Computed values

According to r²SCAN, K4V2O7 [C2] (metal: K, role: anode) has a mean voltage with K down to 0.05 V of 0.91 V, a capacity for K down to 0.05 V of 89 mAh/g and a change of volume with K down to 0.05 V of 14 %.